[r2SCAN+rVV10] perovskite BaZrS3: electron density-of-states effective mass = 0.52 m_0, smallest principal value of the conduction-band effective mass tensor = 0.26 m_0, heaviest principal electron mass = 0.58 m_0, energy of the next band above the CBM at the same k-point, relative to the CBM = 0.07 eV, hole DOS mass = 3.42 m_0, minimum eigenvalue of the hole effective-mass tensor = 1.52 m_0
[r2SCAN+rVV10] SrLu2Po4 (P2/m): electron density-of-states effective mass = 0.56 m_0, smallest principal value of the conduction-band effective mass tensor = 0.23 m_0, heaviest principal electron mass = 2.92 m_0, energy of the next band above the CBM at the same k-point, relative to the CBM = 1.24 eV, hole DOS mass = 0.45 m_0, minimum eigenvalue of the hole effective-mass tensor = 0.21 m_0
[r2SCAN+rVV10] RuBi4Br2 (C2/m): electron density-of-states effective mass = 0.92 m_0, smallest principal value of the conduction-band effective mass tensor = 0.31 m_0, heaviest principal electron mass = 2.18 m_0, energy of the next band above the CBM at the same k-point, relative to the CBM = 0.69 eV, hole DOS mass = 7.00 m_0, minimum eigenvalue of the hole effective-mass tensor = 1.09 m_0
[r2SCAN+rVV10] In3SBr7 (P3m1): electron density-of-states effective mass = 0.31 m_0, smallest principal value of the conduction-band effective mass tensor = 0.29 m_0, heaviest principal electron mass = 0.40 m_0, energy of the next band above the CBM at the same k-point, relative to the CBM = 0.44 eV, hole DOS mass = 13.15 m_0, minimum eigenvalue of the hole effective-mass tensor = 2.71 m_0
[r²SCAN] TlSn4SbO12 (P2_12_12): electron density-of-states effective mass = 0.19 m_0, smallest principal value of the conduction-band effective mass tensor = 0.19 m_0, heaviest principal electron mass = 0.20 m_0, energy of the next band above the CBM at the same k-point, relative to the CBM = 1.76 eV, hole DOS mass = 10.91 m_0, minimum eigenvalue of the hole effective-mass tensor = 3.55 m_0
[r²SCAN] cubic perovskite BaSnO3: electron density-of-states effective mass = 0.20 m_0, smallest principal value of the conduction-band effective mass tensor = 0.20 m_0, heaviest principal electron mass = 0.20 m_0, energy of the next band above the CBM at the same k-point, relative to the CBM = 3.98 eV, hole DOS mass = 6.43 m_0, minimum eigenvalue of the hole effective-mass tensor = 1.94 m_0; vs measured: BaSnO3 (Pm-3m): electron mass = 0.35 m_e (film, 9e+19 carriers per cm³, La-doped, heteroepitaxial on SrTiO3, IR spectroscopy)
[r²SCAN] BaFeO2F (P4/mmm): electron density-of-states effective mass = 24.53 m_0, smallest principal value of the conduction-band effective mass tensor = 9.05 m_0, heaviest principal electron mass = 33.31 m_0, energy of the next band above the CBM at the same k-point, relative to the CBM = 0.11 eV, hole DOS mass = 4.24 m_0, minimum eigenvalue of the hole effective-mass tensor = 0.43 m_0
[r2SCAN+rVV10] LuSeCl (Pmmn): electron density-of-states effective mass = 2.14 m_0, smallest principal value of the conduction-band effective mass tensor = 0.84 m_0, heaviest principal electron mass = 1.41 m_0, energy of the next band above the CBM at the same k-point, relative to the CBM = 0.06 eV, hole DOS mass = 1.40 m_0, minimum eigenvalue of the hole effective-mass tensor = 0.32 m_0